DFT results

1. Co2Zn2Ge (space group P-3m1, no. 164): HSE06 c33 255.7 GPa, c44 48.48 GPa, Poisson's ratio from the Hill-averaged bulk and shear moduli 0.319, longitudinal wave velocity of the polycrystalline aggregate 5.290 km/s, S-wave velocity of the polycrystalline material 2.727 km/s, elastic Debye temperature θD 383.6 K
2. ordered Mo0.5W0.5Pt4 (space group P4/m, no. 83): PBEsol calculated VBM–CBM gap 0.0 eV